{"formula": "Bi2La3Te (001)", "sg": "No. 71", "case": "film 13.8 angstroms in thickness", "xc": "DFT (PBEsol)", "work function [eV]": 3.48}
{"formula": "Sr3Pd4Sb4", "sg": "Pmmm", "case": "neutral Sr interstitial, 33-atom cell, from the pure elements", "xc": "r2SCAN+SOC", "remark": "doubtful: it includes the strain energy of another functional's geometry", "defect formation energy [eV]": 0.99}
{"formula": "Co2NiGe2", "sg": "No. 187", "xc": "DFT (r2SCAN)", "remark": "not the ground state", "density of states N(E) averaged over approximately EF ± 0.2 eV [states/eV per atom]": 0.584, "near-EF spin polarization [%]": -34.15, "highest spin moment of any atom [Bohr magnetons]": 1.360}
{"formula": "InAu2Mg3 (101)", "sg": "No. 123", "case": "film 9.4 angstroms in thickness", "xc": "DFT (PBEsol)", "surface energy per unit area [J/m²]": 1.02}
{"formula": "MgBaGe", "sg": "No. 198", "case": "neutral vacant Ba site, 24-atom supercell", "xc": "hybrid DFT (HSE06)", "computed maximum gap around the Fermi energy [eV]": 0.760, "computed energy gap between occupied and unoccupied states [eV]": 0.000}
{"formula": "Si7C3", "sg": "Cm", "case": "Al substituting for Si (site 4 of 7), 1 in 21", "xc": "r2SCAN+D3(BJ)-ATM", "remark": "doubtful: it includes the strain energy of another functional's geometry", "ΔE_sub [eV]": -0.35}
{"formula": "AlCuSTe (010)", "sg": "No. 9", "case": "film 15.9 angstroms in thickness", "xc": "HSE03", "computed direct band gap [eV]": 2.219}
{"formula": "Cu2CdSnS3Se", "sg": "Cm", "case": "Bi substituting for Sn, 1 in 4", "xc": "OFR2", "remark": "doubtful: it includes the strain energy of another functional's geometry", "ΔE_sub [eV]": 1.11}
{"formula": "gallium orthovanadate (001)", "sg": "No. 12", "case": "film 18.6 angstroms in thickness", "xc": "r2SCAN+D3(BJ)-ATM", "surface energy per unit area [J/m²]": 0.56}
{"formula": "MoAs2", "sg": "Cmc21", "case": "(010) surface, 11.7 Å film", "xc": "r2SCAN+SOC", "remark": "doubtful: it includes the strain energy of another functional's geometry", "surface energy per unit area [J/m²]": 1.04}
{"formula": "Ta3Nb2V2N7", "sg": "P3m1", "case": "Sn substituting for Nb (site 1 of 2), 25% Sn", "xc": "DFT (r2SCAN)", "computed energy gap between occupied and unoccupied states [eV]": 0.000}
{"formula": "BiGaPt2Zr2 (110)", "sg": "No. 122", "case": "film 4.5 angstroms in thickness", "xc": "DFT (r2SCAN)", "work function [eV]": 3.85}